Computed values

interstitial Cu at the Σ19 (331)[1-10] symmetric tilt grain boundary in diamond-cubic Si, charge number +1, interfacial solute concentration of one atom per 0.97 nm^2 by DFT-HSE06 (remark: not checked against measurements; no finite-size charge correction) → segregation energy from an interstitial site in bulk Si (negative if bound) (most stable site) -0.29 eV
Lu4PdGa12 [#229], geometry optimized at the r²SCAN level by r²SCAN + Boltzmann transport with a constant mean free path (remark: this method missed its lab check; the bands' parts of the mean Hall coefficient nearly cancel, so unequal scattering could change even its sign) → apparent carrier density from the size of the mean Hall coefficient at 295 K 1.73 ×10²² cm⁻³, Hall mobility at 295 K per nm of mean free path 1.26 cm²/(V s)
Ru(dmbd)(CO)3 adsorbed on Ru(0001) precovered with 7.5 NH per nm², 1.59 nm² cell, dmbd: 2,3-dimethylbutadiene by RPBE//rev-vdW-DF2 (remark: the same calculation in rev-vdW-DF2 missed its lab check on clean surfaces; a ligand is bound by another atom than usual; an adsorbed state may be short-lived) → change in adsorption energy from the clean surface (positive if weaker) 1.54 eV
2D SnSe (monolayer, SnS prototype), biaxially strained by -2%, initialized in a polar state and then relaxed by HSE06 on r²SCAN+rVV10 geometries (remark: not checked against measurements) → calculated band gap 1.4 eV
NH2NH on acac-precovered Ir(111) (1.9 acac/nm²), 1.61 nm² cell, acac: acetylacetonate by optB88-vdW//rev-vdW-DF2 (remark: the same calculation in rev-vdW-DF2 missed its lab check on clean surfaces) → formation energy (against NH3(g) and H2(g)) 0.73 eV
electron-impact fragmentation of IrO2Br gas into the cation IrO2⁺ and the atomic anion Br⁻ by CCSD(T)//ωB97X-D3(BJ) (remark: not checked against measurements; some of this molecule's thresholds have a large triples correction) → thermochemical threshold energy at 0 K 10.07 eV
gaseous TiI4, name: titanium tetraiodide by B2GP-PLYP-D3(BJ)//ωB97X-D3(BJ) → vertical ionization energy 9.11 eV
amorphous 1:4:1 indium-gallium-zinc oxide, O atom (bonded to 4 Ga; to 3 Ga without the defect; 2.08 Å from the defect) at an O vacancy (charge +2; the missing O was bonded to 3 Ga; nearest metals Ga at 1.8 Å, Ga at 2.1 Å, Ga at 2.3 Å, In at 2.8 Å and Ga at 3.3 Å) by DFT-r2SCAN (remark: not checked against measurements; a learned potential made the glass; includes a lasting rearrangement of the glass; without the cell's charged background, about 0.2 eV higher per unit of positive charge; with the core hole its sign may differ) → initial-state O 1s binding-energy shift (relative to its element's mean in the defect-free film) 0.23 eV, initial-state O 1s binding-energy shift (relative to the same atom without the defect) 0.78 eV
free-standing ZrO2 slab (parent phase: tetragonal P42/nmc, orientation: (100), cation layers: 8), Miller indices refer to a 3.6 × 3.6 × 5.2 Å cell, 1×2 supercell, clean surfaces by r²SCAN+rVV10 (remark: not checked against measurements; it may have no barrier to the lower form; only metastable) → mean cation Bader charge in cation layer 7 (counted from the face with the higher vacuum level) 2.66 e, mean cation Bader charge in cation layer 8 (counted from the face with the higher vacuum level) 2.61 e
amorphous In-Ga oxide (In:Ga = 2:1), Ga atom (neighbours O at 1.81, 1.83, 1.85 and 1.88 Å; nearest metal In at 3.20 Å; 3.94 Å from the defect) at an O vacancy (charge +2; the missing O was bonded to 3 In and 1 Ga; nearest metals Ga at 2.1 Å, In at 2.4 Å, In at 2.6 Å, Ga at 3.2 Å and In at 3.3 Å) by LAK on r²SCAN geometries (remark: such values missed their lab check; a learned potential made the glass) → quadrupole coupling C_Q of ⁷¹Ga -11.2 MHz, field-gradient asymmetry η 0.52
intermediate of the gas-phase ligand exchange Ir(Me-amd)(CO)2 + BH3 → IrH(CO)2 + BH2N(C(CH3)(NCH3))(CH3), singlet, with both the old and the new bonds; Me-amd: N,N'-dimethylacetamidinate by ωB97X-D3(BJ) → Ir-N distance (bond that the reaction breaks) 2.08 Å, Ir-N Mayer bond order (bond that the reaction breaks) 0.51, B-H distance (bond that the reaction breaks) 1.31 Å, B-H Mayer bond order (bond that the reaction breaks) 0.68, Ir-H distance (bond that the reaction forms) 1.87 Å, Ir-H Mayer bond order (bond that the reaction forms) 0.29
the gas-phase ion-pair formation e⁻ + CHF2CF2CH2F → CHF2CFCH2F⁺ + F⁻ + e⁻, parent molecule: 1,1,2,2,3-pentafluoropropane by r²SCAN-D4//ωB97X-D3(BJ) (remark: not checked against measurements) → thermochemical threshold energy at 0 K 10.31 eV
gas-phase dissociative electron attachment e⁻ + SnMe2Br → SnMe2 + Br⁻ by PBE0-D3(BJ)//ωB97X-D3(BJ) (remark: not checked against measurements) → thermochemical threshold energy at 0 K -0.70 eV
gaseous Sn(SH)⁻, anion of: (sulfanyl)tin by ωB97M-V//ωB97X-D3(BJ) → ground-state spin multiplicity 3
splitting of CH3CCH* into CH3C* and CH* on the Mo3Si(110) surface with silicon as the outermost layer by rev-vdW-DF2 → C-C distance in the transition state (breaking bond) 2.17 Å, magnitude of the transition state's imaginary frequency (rigid slab) 279 cm-1, net Bader charge on the adsorbate in the transition state -1.80 e, zero-point correction to the forward barrier -0.09 eV
the gas-phase reaction V(tBu)4 → V(tBu)3 + tBu by PBE0-D3(BJ) → V-C distance to the leaving ligand in the reactant 2.085 Å, total Wiberg-Mayer bond order to the leaving ligand 0.78, relaxed force constant of the bond that breaks 153 N/m, Bader charge on the leaving ligand in the reactant -0.41 e, electronic dissociation energy to unrelaxed fragments 233 kJ/mol
adlayer of atomic Si on Si-terminated PtSi(011) (axes b < a < c), A = 1.58 nm² by rev-vdW-DF2 (remark: lies above a mixture of thinner and denser layers in rev-vdW-DF2) → work function (2.5 per nm²) 4.95 eV, mean Bader charge per adsorbate (2.5 per nm²) 0.25 e, work function (5.1 per nm²) 4.71 eV, mean Bader charge per adsorbate (5.1 per nm²) 0.27 e
gas-phase ion-pair formation e⁻ + GeMe3(OSiMe3) → GeMe2(OSiMe3)⁺ + CH3⁻ + e⁻ by ωB97M-V//ωB97X-D3(BJ) (remark: not checked against measurements) → thermochemical threshold energy at 0 K 9.55 eV
alpha-quartz SiO2 [#154], arsenic substitutional on silicon neighboring a hydrogen interstitial defect, charge 0, atom: Si with 4 O at 1.60 to 1.63 Å, 2.2 Å from the defect by r²SCAN ΔSCF (remark: such values missed their lab check; the frozen core may make Si's shifts 10 to 20% too large) → core-level Si 2p binding-energy shift (relative to the perfect crystal) -0.51 eV, initial-state part of the Si 2p shift (relative to the perfect crystal) -0.52 eV, final-state (screening) part of the Si 2p shift (relative to the perfect crystal) 0.01 eV
bare W(110) surface, HfI4 adsorbed on a full inhibitor layer of butanal (bound by butanal → C4H7O* + ½ H2; 4.0 per nm²), less one molecule per cell,, supercell area of 1.48 nm² by r²SCAN+rVV10 → shortest distance from the molecule's I to the surface's W 2.83 Å, shortest distance from the molecule's Hf to an inhibitor's O 2.05 Å, height of the precursor's Hf above the undisturbed layer's top heavy atom -0.5 Å, net Bader charge of the adsorbed molecule 0.14 e
Si3N4/Al0.25Ga0.75N stack with interfaces on the polar Al0.25Ga0.75N faces, N atom (bonded to 3 Si at 1.70 to 2.04 Å; 2.0 Å from the defect's centre; 1.8 Å into the amorphous Si3N4 from the interface at the N face (000-1) of Al0.25Ga0.75N) at a Si dangling bond (backed by three N) (charge -1; 1.0 Å into the amorphous Si3N4 from the interface at the N face (000-1) of Al0.25Ga0.75N) in a stack by PBEsol ΔSCF on HSE06 geometries (remark: atoms' shifts narrowly missed their lab check; one small model of the interface) → core-level N 1s binding-energy shift (relative to the same atom without the defect) -1.19 eV, initial-state part of the N 1s shift (relative to the same atom without the defect) -0.94 eV, final-state (screening) part of the N 1s shift (relative to the same atom without the defect) -0.25 eV
non-crystalline InGaZnO4, O atom (bonded to 1 In and 2 Ga; 2.63 Å from the defect) at interstitial H (charge -1; as H on metal; nearest metals Zn at 1.6 Å, Zn at 1.8 Å, Ga at 2.6 Å, Zn at 2.7 Å and In at 3.2 Å) by HSE06 on r²SCAN geometries (remark: such values missed their lab check; a learned potential made the glass; usually not the lowest form at this charge) → quadrupole coupling C_Q of ¹⁷O 6.59 MHz
dissociative electron attachment to gas-phase TiF(OH)3 producing TiF(OH)2⁻ and OH by r²SCAN-D4//ωB97X-D3(BJ) (remark: not checked against measurements) → thermochemical threshold energy at 0 K 4.36 eV
gaseous Co(O)H2, name: dihydridooxocobalt by ωB97M-V//ωB97X-D3(BJ) (remark: a species has a lower, rearranged form; the neutral has a lower form) → ground-state spin multiplicity 2